First-principles data

Task: estimate the HSE06 result for a germanium substitutional on aluminum next to an oxygen substitutional on nitrogen in w-AlN (lowest formation energy configuration for each q) (remark: the pair may not be bound; not checked against measurements).
Answer: lowest of the three principal elastic dipole components, charge +2, Fermi level pinned to the VBM (positive = lattice dilation) -5.7 eV, intermediate principal value of the force dipole tensor (elastic dipole, positive for dilation of the crystal) in the +2 charge state, EF at the valence band top -5.7 eV and P_max(q = +2, EF = E_VBM), largest eigenvalue of the elastic dipole tensor (positive = expansion) 12.8 eV

Q: What does PBEsol give for interstitial vanadium (V, which isn't a vacancy) in 4H-SiC (space group P63mc) (in the lowest form on its migration path) (remark: the supercell may bias an open shell's anisotropy; not checked against measurements)?
A: The lowest of the three principal elastic dipole components, charge +2, Fermi level pinned to the VBM (positive = lattice dilation) is 1.7 eV, the intermediate principal value of the force dipole tensor (elastic dipole, positive for dilation of the crystal) in the +2 charge state, EF at the valence band top is 19.2 eV and the P_max(q = +2, EF = E_VBM), largest eigenvalue of the elastic dipole tensor (positive = expansion) is 19.2 eV.

Q: What does HSE06 give for a chromium substitutional on hafnium in monoclinic HfO2 (lowest formation energy configuration for each q) (remark: the supercell may bias an open shell's anisotropy; not checked against measurements)?
A: The minimum principal component of the elastic dipole tensor for q = 0 (positive = expansive) is -14.1 eV, the intermediate eigenvalue of the elastic dipole tensor in charge state 0 (positive for lattice expansion) is -6.4 eV and the maximum eigenvalue of the elastic dipole tensor Pij for q = 0 (positive = expansive) is 0.1 eV.

Q: What does PBEsol give for a tin-vacancy complex in diamond cubic Si (space group Fd-3m, #227) (in the lowest-energy configuration along its migration path) (remark: the same calculation in r2SCAN missed its lab check)?
A: The lowest of the three principal elastic dipole components, charge -1, Fermi level pinned to the VBM (positive = lattice dilation) is -19.5 eV, the intermediate principal value of the force dipole tensor (elastic dipole, positive for dilation of the crystal) in the -1 charge state, EF at the valence band top is -4.0 eV and the P_max(q = -1, EF = E_VBM), largest eigenvalue of the elastic dipole tensor (positive = expansion) is 0.9 eV.

Task: estimate the r2SCAN result for vanadium (V, which isn't a vacancy) on Si's site in beta-Si3N4 (space group P63/m) (in its lowest form at each charge) (remark: not checked against measurements).
Answer: lowest of the three principal elastic dipole components, charge +1, Fermi level pinned to the VBM (positive = lattice dilation) 4.6 eV, intermediate principal value of the force dipole tensor (elastic dipole, positive for dilation of the crystal) in the +1 charge state, EF at the valence band top 6.8 eV and P_max(q = +1, EF = E_VBM), largest eigenvalue of the elastic dipole tensor (positive = expansion) 8.0 eV

Q: What does HSE06 give for an aluminum substitutional on yttrium next to hydrogen in an interstitial position in cubic Y2O3 (lowest formation energy configuration for each q) (remark: the supercell may bias an open shell's anisotropy; not checked against measurements)?
A: The lowest of the three principal elastic dipole components, charge +2, Fermi level pinned to the VBM (positive = lattice dilation) is -9.0 eV, the intermediate principal value of the force dipole tensor (elastic dipole, positive for dilation of the crystal) in the +2 charge state, EF at the valence band top is -7.0 eV and the P_max(q = +2, EF = E_VBM), largest eigenvalue of the elastic dipole tensor (positive = expansion) is 3.1 eV.

Q: What does PBEsol give for a zinc-vacancy complex in hcp Ti (in the lowest-energy configuration along its migration path) (remark: a rival form or path lies close; this method missed its lab check)?
A: The P_min, lowest principal value of the elastic dipole tensor Pij (P > 0 for expansion) is -9.2 eV, the P2, elastic dipole tensor eigenvalue with P1 ≤ P2 ≤ P3 (positive for expansion) is -7.6 eV and the largest principal value of the elastic dipole tensor (positive for lattice expansion) is -6.0 eV.

Task: estimate the r2SCAN result for a fluorine substitutional on oxygen next to an oxygen-site vacancy in β-Ga2O3 (lowest formation energy configuration for each q) (remark: the pair may not be bound; not checked against measurements).
Answer: lowest of the three principal elastic dipole components, charge +3, Fermi level pinned to the VBM (positive = lattice dilation) 0.0 eV, intermediate principal value of the force dipole tensor (elastic dipole, positive for dilation of the crystal) in the +3 charge state, EF at the valence band top 5.4 eV and P_max(q = +3, EF = E_VBM), largest eigenvalue of the elastic dipole tensor (positive = expansion) 11.3 eV